Simulation summary

r²SCAN+rVV10 gives Ti₄CoPd (P4/mmm) a calculated electronic band gap of 0.0 eV.
r²SCAN+D3(BJ) gives Bi substituting for Te in MoSTe (Pnma) (1 in 8) a calculated widest DOS gap near the Fermi level E_F of 0.573 eV and a calculated energy gap between occupied and unoccupied states of 0.000 eV.
DFT (r2SCAN) predicts that GeSi₂O₆(001) surface (C2/c) (9.0-Å-thick slab) has an electron affinity of 5.5 eV.
AM05 gives ZrNi₄Ga (F4̄3m) a density of electronic states g(E) within roughly 0.4 eV on either side of the Fermi level of 0.835 states/eV per atom.
DFT (PBEsol) predicts that FrYO₂ (P6₃/mmc) has a bulk modulus of 87 GPa.
DFT (r2SCAN) predicts that a tin-for-lead substitution (site 2 of 4) in ordered PbS₀.₁₂₅Te₀.₈₇₅ (P1̄) (1 in every 16 substituted) (remark: doubtful: the cells may differ in a second way, such as a distortion that only some of them made, so their differences needn't come from the stated change) has a unit-cell edge length a of 4.580 Å, a unit-cell edge length b of 7.912 Å, a c of 15.80 Å, an avg. dopant–NN distance (6 neighbors) of 3.203 Å and a relative change in mean atomic volume of 0.254 %.
v2-sregTM predicts that the (100) surface of Pd3S (Cmcm) (7.3 Å film) has a WF of 4.2 eV.
DFT (PBEsol) predicts that a copper-for-cadmium substitution in ordered Mg₀.₇₅Cd₀.₂₅Se (P4̄3m) (1 in every 8 substituted) has a total spin moment m_s of the cell of 1 Bohr magnetons and a maximum site-projected spin moment of 0.328 Bohr magnetons.
MACE-MPA-0 (machine-learned potential) predicts that La₂FeGe₄(110) surface (Amm2) (7.6-Å-thick slab) has a surface energy γ of 1.0 J/m2.
PET-MAD-S 1.6+D3(BJ) (machine-learned potential) predicts that the neutral tellurium vacancy (site 3 of 4) in CdZn₇Se₂Te₆ (Pmm2) (32-atom simulation cell, with respect to the elemental phases) has a formation energy of 3.2 eV.
r²SCAN+D4 gives ordered Mg₀.₂₅Zn₀.₇₅O(100) surface (I4/mmm) (4.3-Å-thick slab) an electron affinity of 3.3 eV.
In the lab, bulk PbSnS2 (Pnma) shows an optical gap of 1.05 eV. DFT (r2SCAN) predicts that PbSnS₂(101̄0) surface (P3̄m1) (8.3-Å-thick slab) (remark: doubtful: the cells may differ in a second way, such as a distortion that only some of them made, so their differences needn't come from the stated change) has a calculated electronic band gap of 0.5 eV.
DFT (r2SCAN) gives a tin-for-aluminum substitution (site 1 of 3) in RuCu₄Al₁₀ (I4/mmm) (1 in every 20 substituted) a unit-cell edge length a of 4.075 Å, a c of 29.28 Å, an avg. dopant–NN distance (4 neighbors) of 2.568 Å and a relative change in mean atomic volume of 1.538 %.
hybrid DFT (HSE06) gives a magnesium-for-calcium substitution in triclinic CaGe₂O₅ (1 in every 4 substituted) a substitutional energy of 1.6 eV.
DFT (PBEsol) gives neutral interstitial hydrogen in InGa₂P₃ (P4̄m2) (supercell size: 24 atoms) a calculated widest DOS gap near the Fermi level E_F of 0.577 eV and a calculated energy gap between occupied and unoccupied states of 0.000 eV.
DFT (r2SCAN) gives Ni₈Cu₃(100) surface (C2/m) (7.5-Å-thick slab) a magnetization M of 0.5 Bohr magnetons per atom.
DFT (r2SCAN) predicts that the neutral tin vacancy in PtCuZn₃Sn₂ (P6₃/mmc) (42-atom simulation cell, with respect to the elemental phases) has a formation energy of 1.0 eV.
DFT (r2SCAN) predicts that the (110) surface of Ti3WRu2 (P4/mmm) (4.3 Å film) has a WF of 4.1 eV.
DFT (PBEsol) predicts that the (11-20) surface of Ba2AuO2I (R-3m) (8.7 Å film) has an ionization potential of 3.7 eV.
hybrid DFT (HSE06) predicts that Al substituting for Si in CaRuPtSi2 (I-4m2) (1 in 10) has a density of electronic states g(E) within roughly 0.4 eV on either side of the Fermi level of 0.271 states/eV per atom.
hybrid DFT (HSE06) predicts that Mg₅La₄Y(101) surface (P4/mmm) (11.4-Å-thick slab) (remark: doubtful: it includes the strain energy of another functional's geometry) has a surface energy γ of 0.9 J/m2.
hybrid DFT (HSE06) predicts that a potassium-for-lanthanum substitution (9-fold site) in La₃Al₂O₇ (I4/mmm) (1 in every 12 substituted) has a density of electronic states g(E) within roughly 0.4 eV on either side of the Fermi level of 0.044 states/eV per atom.
r²SCAN+D3(BJ) predicts that the neutral aluminum vacancy (site 4 of 7) in Hf₅Al₁₁ (P4mm) (32-site supercell, μ_Hf at the Hf-rich limit) has a formation energy of 1.4 eV.
MEAM (force field) predicts that CrMn₂Ni(110) surface (Fm3̄m) (6.0-Å-thick slab) has a surface energy γ of 1.7 J/m2.
MACE-MPA-0 (machine-learned potential) gives TiTa₂NbMo₄ (R3̄m) an E_form of -0.1 eV atom⁻¹.
DFT (r2SCAN) gives a neutral titanium-on-aluminum antisite in ScTiCu₄Al₂ (Fddd) (supercell size: 32 atoms) a density of electronic states g(E) within roughly 0.4 eV on either side of the Fermi level of 0.458 states/eV per atom.
DFT (LDA) predicts that Ta₂Se₃(110) surface (P2₁/m) (11.9-Å-thick slab) has a WF of 3.7 eV.
DFT (LDA) predicts that Ga₂B₃P₅ (Cm) has an average volume per atom of 14 Å³ per atom.
DFT (r2SCAN) gives a neutral La vacancy in LaAs5 (P21/m) (36-atom cell, As-rich) a formation energy of 1.4 eV.
DFT (PBEsol) predicts that SrCaSiGeN2 (Pm) (remark: doubtful: the cell and its end members may not have kept one structure) has a mixing enthalpy with respect to P21/m SrCaGe₂N₂ and P21/m SrCaSi₂N₂ of 8.936 meV/atom.
TM gives AgAl₃(100) surface (P4/nmm) (8.6-Å-thick slab) a density of electronic states g(E) within roughly 0.2 eV on either side of the Fermi level of 0.391 states/eV per atom.
DFT (PBEsol) gives Y₄ScAg₅ (P4/mmm) a lowest Γ-point phonon frequency excluding acoustic modes (imaginary reported as negative) of 42.66 cm-1.